When tetragonal lithium chromium arsenide LiCrAs in P4/nmm is calculated with r2SCAN meta-GGA, the E_f is -0.5 eV atom⁻¹. We ran r2SCAN meta-GGA on orthorhombic LiYSF2 in Amm2 and found that its E_f is -3.2 eV atom⁻¹. We ran r2SCAN meta-GGA on orthorhombic ThFe2Co3 intermetallic in Cmmm and found that its E_f is -0.1 eV atom⁻¹. We ran DFT (PBE) on NbRhGe in Pnma and found that its E_f is -0.6 eV atom⁻¹.